Computed values

According to r2SCAN+rVV10, the Mo<sub>Ta</sub> defect in O<sub>7</sub>TaY<sub>3</sub> [Cmcm, #63] (1/4 substitution) has a net spin moment of the cell of 1 μB and a largest spin moment on one atom of 0.598 μB. At the r2SCAN+rVV10 level, the Mn<sub>Cr</sub> defect in Ag<sub>2</sub>Cr<sub>2</sub>S<sub>6</sub>Sb [C2/m, #12] (1/6 substitution) shows a net spin moment of the cell of 16 μB and a largest spin moment on one atom of 3.689 μB.